DFT results

formula	symmetry	system	theory	work function φ [eV]
B2 MgAg	-	(211) surface	DFT (r2SCAN)	3.7
Zr₆AgAu₂	Fmmm	(133) surface	DFT (PBEsol)	4.0
WSi	Pnma	(010) surface	DFT (r2SCAN)	4.7
LaIr₂Ga₂	P4/nmm	(100) surface	DFT (r2SCAN)	3.9
C15 NbCo₂	Fd-3m	(100) surface	DFT (r2SCAN)	4.1
Ni3GaSb	P-6m2	(0001) surface, no spin	DFT (r2SCAN)	4.8
ThAl₃	Pm-3m	(111) surface	DFT (r2SCAN)	3.7
TaIr2	Pnma	(013) surface	DFT (r2SCAN)	5.1
La₃GaN	Cmcm	(130) surface	DFT (r2SCAN)	2.6
TaPt	Pmma	(001) surface	DFT (PBEsol)	5.2
Ho2ScHfB8	P6/mmm	(11-28) surface	DFT (PBEsol)	3.5
Ta₂VB₄	Immm	(112) surface	DFT (r2SCAN)	4.4
TiHg2	I4/mmm	(103) surface	DFT (r2SCAN)	4.4
Sr₃CuZn₂Si₃	Cmcm	(011) surface	DFT-LDA	3.6
Zr₂TiSi₂	P4/mbm	(201) surface	DFT (r2SCAN)	4.1
YNiGa	Pnma	(101) surface, non-spin-polarized	DFT (r2SCAN)	3.0